DFT results

Within GGA-PBEsol, the (10-10) surface of CoPt2O6 (P-31m) (13.2 Å film) (remark: doubtful) is found to have an E_vac − EF of 5.94 eV.